Computed values

NiAu5Cu6 [#65], (010) surface, 17.5 Å thin film
functional: r2SCAN meta-GGA
mean distance to the closest neighbouring atom: 2.600 angstrom
slab thickness d between the centres of the outermost atoms: 15.82 angstrom
closest atom–atom distance: 2.515 angstrom

TiPt3Si6 [#156], point defect V_Pt× (site 1 of 3), 30-atom supercell
functional: DFT (PBEsol)
density of states within about 0.4 eV of the Fermi energy: 0.394 states/eV per atom

Ti4CrGe3 [#140]
functional: PET-OMat-S (machine-learned potential)
remark: without LO-TO splitting
highest phonon wavenumber at q = 0 (without LO–TO splitting): 339 cm⁻¹

Ti2W2C3 [#160], point defect W_Ti× (6-fold site), 28-atom simulation cell, with respect to the elemental phases
functional: DFT (PBEsol)
E_f: 1.4 eV

Ti2Bi [I4/mmm], (100) surface, 6.1 Å film
functional: DFT (PBEsol)
E_surf: 1.5 J m⁻²

Hf6CN5 [#65], (010) surface, 13.6 Å thin film
functional: PET-MAD-S 1.6 (machine-learned potential)
E_surf: 1.4 J m⁻²

Zr3Ta3NiGe2 [#189]
functional: DFT-LDA
remark: doubtful: it includes the strain energy of another functional's geometry
enthalpy of mixing ΔH_mix from the P-62m end members Zr6NiGe2 and Ta6NiGe2: 103.3 meV/atom

MgSiO3 post-perovskite [#63], point defect Sb_Mg, 1 out of 12
functional: mBJ
computed largest gap near EF: 2.301 eV
computed HOMO-LUMO energy gap ΔEHL: 2.295 eV
lab value: undoped MgSiO3 (enstatite, Pbca): band gap 8.8 eV (300 K, normal-incidence specular reflectance)